Computed values

CaSn3Te4 in I4/mmm, no. 139 was studied in r²SCAN+rVV10, where its bulk modulus equals 46 GPa.
Mn4O7F in P2_1, no. 4 was studied in r²SCAN+U, where its mean Bader basin volume (Mn) equals 6.9 Å³, its mean Bader basin volume (O) equals 11.0 Å³ and its mean Bader basin volume (F) equals 10.4 Å³.